Calculated properties

We ran r²SCAN+rVV10//rev-vdW-DF2 on SiH3CH3* dissociation to SiH2CH3* + H* on the (10-12) face of Si-terminated NbSi2 carrying 7.8 CH3O per nm² (cell cross-section 1.53 nm^2) (remark: the same calculation in rev-vdW-DF2 missed its lab check on clean surfaces' barriers; the surface itself rearranges; the layer rearranges into a higher form than its reference, and a lower one may exist; the barrier may be far too high, as the top wasn't joined to the reactant; no saddle, as the path falls straight to the products) and found that its E_max of the proposed path vs. gas-phase reactant is 0.95 eV.
When a single Pb adatom on monolayer 1T-PtSe2 is calculated with transition-state theory on rev-vdW-DF2 with r²SCAN+rVV10's prefactor (remark: the same calculation in r2SCAN+rVV10 missed its lab check on barriers; only a scale, as the barrier is under 3 kT), the rate constant k_hop(250 °C) per path, easiest direction is 7.1e+10 s⁻¹ and the rate constant k_hop(400 °C) per path, easiest direction is 1.3e+11 s⁻¹.
When the reaction 2 N (adatoms) → N2(g) (desorption of a group V dimer) at two adatoms in neighbouring hollows (bare N and bare N) on clean Al0.25Ga0.75N(0001) with N adatoms (not counting the cost of moving one adatom there from the 2×2 pattern, 1.04 nm² cell) is calculated with rev-vdW-DF2//r²SCAN+rVV10 (remark: not checked against measurements; one random arrangement of the alloy), the reaction energy to the separated products is -0.06 eV.
We ran ωB97M-V//ωB97X-D3(BJ) on an intermediate of the gas-phase ligand exchange HfF4 + Ga(CH3)3 → Hf(CH3)F3 + Ga(CH3)2F (singlet, with both the old and the new bonds) (remark: not checked against measurements) and found that its relative enthalpy ΔH at 298 K (isolated reactants taken as zero) is -46.6 kJ mol⁻¹.
When an orthorhombic (Pca2_1) Hf0.5Zr0.5O2(001) ferroelectric capacitor with Ti-terminated TiN(111) electrodes at zero bias (8 cation planes thick, ordered alloy, rock-salt TiN strained to fit the film, abrupt single-domain model, polarization counted from cubic fluorite, with Zr in place of all the outermost cations at its top interface, at the bottom electrode) is calculated with PBEsol with a finer k-mesh on r²SCAN+rVV10 geometries (remark: the same calculation in r2SCAN+rVV10 missed its lab check; electrons in the film probably pin an interface's barrier; includes any change in the interface's bonding), the Δφ_Bn on switching P from pointing toward the electrode to pointing away from it is 0.39 eV.
We ran DD-r²SCAN on the Hf_In–Vac_Ga center in IGZO in P2/m (ordered-cation cell, In site, coordination number 6 (O), d_avg = 2.19 Å, M = 1 μB (q = -1), M = 0 μB (q = -2)) (remark: such values missed their lab check) and found that its full width at half maximum of the emission band at 0 K for hole capture at charge -2 is 0.44 eV.
We ran r²SCAN+rVV10 on the etch step *Al + *NH2 + HBr(g) → *Al-Br + NH3(g) (HBr turning NH2 into NH3; once the site has reacted with 1 HBr) on AlN(10-10), with one F on each top Al and one H on each top N (0.93 nm² cell) (remark: the reference surface relaxed to a lower form) and found that its E_HOMO (slab, before reaction, vs. vacuum) is -8.26 eV and its slab LUMO energy vs. vacuum before the reaction step is -3.47 eV.
When the reaction Rh(Me-amd)(CO)2* → Rh(CH3NC(CH3)NCH2)(CO)2* + H* on Rh(111) precovered with 10.2 O per nm² (1.57 nm² cell, Me-amd: N,N'-dimethylacetamidinate) is calculated with r²SCAN+rVV10//rev-vdW-DF2 (remark: the same calculation in rev-vdW-DF2 missed its lab check on clean surfaces' barriers; any barrier to entering the layer is left out; the slab's lower magnetic state isn't used), the transition-state energy relative to the gas-phase reactant is -1.47 eV.
We ran RPBE ΔSCF on r²SCAN+rVV10 geometries on a surface Al atom (bonded to 6 Al, and to F of the adsorbate; 0.3 Å above the adsorbate-free surface's top heavy atom; one of 2 alike) beside the adsorbed product of the step WF6 → WF5* + F* on bare Al(111) (coverage 0.91 per nm²) (remark: its lab check passed, but had no case like this; the product may have lower forms) and found that its Al 2p3/2 BE (vs. E_F, one-point calibration to experiment) is 73.29 eV and its XPS chemical shift of Al 2p3/2 from the substrate component is 0.65 eV.
When the S_O–Sn_Hf center in monoclinic hafnia (charge -1, spin 1/2, on the O site with 3 Hf at a mean 2.08 Å, about C1 symmetry, nucleus: Hf with 7 O at 2.06 to 2.20 Å, 3.88 Å from the atom with the most spin) is calculated with HSE (remark: this charge is never the stable one; the isotropic part lacks core polarization), the isotropic hyperfine coupling constant of ¹⁷⁷Hf is 11.7 MHz and the dipolar ¹⁷⁷Hf hyperfine coupling constant T (A∥ = a_iso + 2T) is 0.98 MHz.
When a Mn_Ti center in rutile titanium dioxide in P4_2/mnm (N↑ − N↓ equivalent to 4 μB at q = -1 and 5 μB at q = -2) is calculated with HSE (remark: the carrier changes its orbital on the way; depends on the cell's size; the host also self-traps holes; from an extrapolated curve; such barriers missed their lab check, and real ones can be far lower), the classical barrier for hole capture at charge state -2 (configuration-coordinate diagram) is 0.25 eV.
When an O atom (bonded to 3 Ga; 3.12 Å from the defect) at interstitial H (charge -1; as H on metal; nearest metals Ga at 1.7 Å, Ga at 1.8 Å, Ga at 2.7 Å, Ga at 3.2 Å and Ga at 3.2 Å) in amorphous oxide of In and Ga in the atomic ratio 1:5 is calculated with r²SCAN (remark: such values missed their lab check; a learned potential made the glass; usually not the lowest form at this charge), the oxygen-17 quadrupolar coupling C_Q is 4.10 MHz and the η (EFG) is 0.59.
We ran LAK on r²SCAN geometries on an O atom (bonded to 1 In, 1 Ga and 1 Zn at 1.84 to 2.16 Å) in amorphous In-Ga-Zn oxide (In:Ga:Zn = 1:3:6) (defect-free, quenched sample 7) (remark: such values missed their lab check; a learned potential made the glass) and found that its oxygen-17 quadrupolar coupling C_Q is 4.76 MHz.
We ran rev-vdW-DF2 on the reaction Hf(NH3)CpCl2* → HfCpCl2* + NH3* on Hf/N-terminated HfN(100) (remark: this method missed its lab check) and found that its forward activation barrier from the adsorbed reactant is 0.14 eV.
We ran B3LYP-D4/C-PCM on the second transition state in the aqueous oxidation of the Si-Ge bond of Si(GeH3)(SiH3)(OH)-GeH3 (a cluster model of SiGe) by peracetic acid (3 further explicit waters, etchant at 1 mol/L, multistep oxidation; at this point: Ge-O forms, Si-Ge breaks and O-O breaks) and found that its Si(central)–Ge(leaving) bond length is 2.479 Å and its magnitude of the imaginary wavenumber is 359 cm^-1.
We ran r²SCAN molecular dynamics on the recoil ejection of Cl from the surface of reconstructed OH-terminated amorphous SiO2 surface with 2.8 HCl/nm² added (kick along the outward normal to the Cl atom, which has no covalent bonds to the surface and lies 0.25 Å below the highest atom, 1.45 nm² cell at 0 K, one trajectory after a recoil of 1.915 eV, the departing fragment being the kicked atoms with any ligands that hung on them, less any that have broken away) (remark: may be off, as the trajectory didn't conserve energy well; a learned potential made the glass) and found that its sphere-projected magnetic moment of the leaving fragment at 16.3 fs is 0.00 μB, its sphere-projected magnetic moment of the leaving fragment at 34.3 fs is 0.00 μB, its sphere-projected magnetic moment of the leaving fragment at 55.3 fs is 0.00 μB, its sphere-projected magnetic moment of the leaving fragment at 88.3 fs is 0.00 μB, its sphere-projected magnetic moment of the leaving fragment at 119.8 fs is 0.00 μB and its sphere-projected magnetic moment of the leaving fragment at 149.8 fs is 0.00 μB.
We ran HSE on Ga on As's site next to Ga on As's site in zinc-blende GaAs in F-43m (charge 0, spin 1, about Cs symmetry, nucleus: As with 4 Ga at 2.44 to 2.46 Å, 4.11 Å from the atom with the most spin, mean of 2 alike) (remark: the ground state is unsure) and found that its quadrupole coupling constant e²qQ/h of ⁷⁵As is 15.8 MHz, its quadrupole asymmetry parameter is 0.38, its spin density integrated over the atom's Voronoi cell is 0.040 electrons, its s-orbital spin population in the atom's PAW sphere is 0.002 electrons, its site-projected net spin of p character (PAW sphere) is 0.020 electrons and its d contribution to the site's PAW-sphere spin magnetisation is 0.001 electrons.
We ran r²SCAN on Ta diffusion along the coincidence-site-lattice interface between Rh(111) and O-terminated α-quartz SiO2(0001) (13:4 supercell match, relative rotation 13.9°, with the strain (-1.5% and -1.5%) applied to SiO2) (remark: this method missed its lab check; an idealized interface; metastable, as the host can rebuild around the defect) and found that its E_a along [-101], with any defect formation energy included is 3.34 eV, its E_a along [1-21], with any defect formation energy included is 3.34 eV, its activation energy in the easiest direction minus the bulk value is -0.37 eV and its activation energy in the easiest direction minus the bulk value, plus the segregation energy is -2.75 eV.
When a freestanding 0.4-nm-thick (001)-oriented thin film of diplatinum silicide in I4/mmm (thickness 3 atomic layers, two Si-terminated surfaces, T = 300 K, I ∥ [010]) is calculated with PBEsol + non-self-consistent spin-orbit coupling on rescaled r²SCAN geometries (remark: not checked against measurements), the width-normalized ballistic conductance is 1.44 G₀/nm, the Sharvin conductance per unit area is 0.282 ×10¹⁵ S/m², the ratio of ballistic conductance per cross-sectional area to that of the bulk is 0.587 and the σ/σ_bulk (same constant τ) is 0.392.
We ran r²SCAN+rVV10 on one O2 molecule on free-standing monolayer 1H-MoS2 with a vacancy of one Mo and three of its S neighbours (cut from the upper face) (remark: r2SCAN+rVV10 missed its lab check on the few such cases measured; the defect has reconstructed, with an atom moved to another site; the molecule can also react with the sheet) and found that its adsorption energy E_ads (upper-face physisorbed state, negative if bound) is -0.173 eV.
We ran GGA-PBEsol on Co diffusion in bulk Ru (remark: the same calculation in r2SCAN missed its lab check) and found that its Q (formation + migration) is 5.19 eV.
When the elementary step NiCl2* → NiCl* + Cl* on NiAl(110) (Al/Ni termination, C2H5 precoverage 5.3 nm⁻²) (cell cross-section 0.94 nm^2) is calculated with RPBE//rev-vdW-DF2 (remark: an adsorbed state may be short-lived; the layer rearranges into a lower form than its reference; the layer has a lower arrangement that the search missed; the saddle has no imaginary mode on a rigid slab; counts from the reactant's rearranged layer; the top may be too high, as its layer is in a higher form than the reactant's), the E_a of the reverse step, with the products adsorbed apart as the reference is 1.40 eV.
We ran r²SCAN on an Au_Ge center in α-quartz germania and found that its d_min(Au–O), q = -1 is 1.99 Å, its off-center displacement of Au (charge state -1) is 0.12 Å, its d_min(Au–O), q = -3 is 2.02 Å and its off-center displacement of Au (charge state -3) is 1.15 Å.
When the N-terminated rock-salt TaN(111) / MnP-type NiSi(010) junction (bottom-to-top order, 10:3 surface-cell match, maximum strain 1.7%, 7° twist between close-packed rows of successive crystals) is calculated with r²SCAN + Landauer transport (remark: this method missed its lab check on sharp joins of pure metals; an idealized interface; a form of nearly equal energy has another resistance; a layer is distorted or partly rebuilt), the resistance–area product (RA) is 4.88 fΩ m², the mean backscattering probability for electrons from the upper NiSi is 70.0 % and the Landauer G/A is 0.1641 ×10¹⁵ S/m².